Calculated properties

## layered hexagonal (held flat) GaN with Mg on 16.7% of the cation sites and Si on 16.7% of the cation sites, stress-free, one quasi-random Ga32Mg8Si8N48 cell
r2SCAN+rVV10 results
effective coordination number (ECN) of Ga: 3.8
mean bond distance of Ga to its bonded neighbours: 1.957 Å
effective coordination number (ECN) of Mg: 4.5
mean bond distance of Mg to its bonded neighbours: 2.079 Å
effective coordination number (ECN) of Si: 3.8
mean bond distance of Si to its bonded neighbours: 1.798 Å